First-principles data

At the HSE06 hybrid DFT level, Rb3AgNb4(PO4)8 (P1) shows a formation energy per atom of -2.43 eV per atom.
At the r²SCAN+rVV10 level, Bi3AsS3 (P21/m) shows an atomic volume of 27.1 Å^3/atom.
According to G0W0 from r²SCAN (with r²SCAN's spin-orbit coupling added), CaBaGe (Pnma) has a calculated direct bandgap Eg,dir (G0W0 with SOC) of 0.75 eV and a calculated direct QP gap minus fundamental QP gap (G_0W_0, SOC included) of 0.00 eV.
At the r²SCAN+rVV10 level, the (31-42) surface of Ga3O7P (R3m) (remark: may be polar) shows a surface formation energy of 1.74 J/m^2.